DFT results

clean monoclinic WO3(001), ordered monolayer of the alcohol C4H10O (R-OH → RO* + H*, R = butyl, H* on a surface anion), 1.84 molecules/nm², 1 per cell by r2SCAN+rVV10 on rev-vdW-DF2 geometries (remark: this kind of calculation missed its lab check; such changes were mostly too negative; protons moved, so the layer isn't quite the equation's product) => coating-induced work function change Δφ from the vacuum level shift under flat-band conditions -1.28 eV
bare Cu(111), ordered monolayer of the thiol C11H24S (R-SH → RS* + ½ H2, R = undecyl), 4.55 molecules per nm², 1 per cell by optB88-vdW on rev-vdW-DF2 geometries (remark: this kind of calculation missed its lab check; without the metal adatoms that real thiolates bind; such changes were mostly too negative; noisy by about 0.05 eV) => work function shift ΔΦ on coating -1.07 eV
bare anatase TiO2(101), ordered monolayer of the phosphonic acid C4H11O3P (R-PO(OH)2 → RPO3H* + H*, R = butyl, H* on a surface anion), 2.58 molecules per nm², 1 per cell by BEEF-vdW on rev-vdW-DF2 geometries (remark: this kind of calculation missed its lab check; such changes were mostly too negative) => coating-induced work function change Δφ from the vacuum level shift under flat-band conditions -1.27 eV
bare W(110), ordered monolayer of the thiol C8H18S (R-SH → RS* + ½ H2, R = octyl), 4.72 molecules per nm², 1 per cell by rev-vdW-DF2 (remark: this kind of calculation missed its lab check; such changes were mostly too negative) => work function shift ΔΦ on coating -2.06 eV
bare Co(0001), ordered monolayer of the alkyne C6H10 (R-C≡CH → RCC* + ½ H2, R = butyl), 4.76 molecules per nm², 1 per cell by optB88-vdW on rev-vdW-DF2 geometries (remark: this kind of calculation missed its lab check; such changes were mostly too negative; noisy by about 0.05 eV) => work function shift ΔΦ on coating -1.31 eV
bare Cu2O(111), ordered monolayer of the thiol C8H18S (R-SH → RS* + H*, R = octyl, H* on a surface anion), 3.23 molecules per nm², 1 per cell by rev-vdW-DF2 (remark: this kind of calculation missed its lab check; such changes were mostly too negative; a non-stoichiometric surface may be more stable; includes a rearrangement of the surface) => coating-induced work function change Δφ from the vacuum level shift under flat-band conditions -1.29 eV
bare (0001) surface of α-Al2O3, ordered monolayer of the thiol C12H26S (R-SH → RS* + H*, R = dodecyl, H* on a surface anion), 3.41 molecules/nm², 2 per cell by BEEF-vdW on rev-vdW-DF2 geometries (remark: this kind of calculation missed its lab check; such changes were mostly too negative) => coating-induced work function change Δφ from the vacuum level shift under flat-band conditions 1.09 eV
clean monoclinic HfO2(-111), ordered monolayer of the carboxylic acid C12H24O3 (R-COOH → RCOO* + H*, R = 11-hydroxyundecyl, H* on a surface anion), 4.58 molecules/nm², 2 per cell by r2SCAN+rVV10 on rev-vdW-DF2 geometries (remark: this kind of calculation missed its lab check; such changes were mostly too negative) => coating-induced work function change Δφ from the vacuum level shift under flat-band conditions -0.50 eV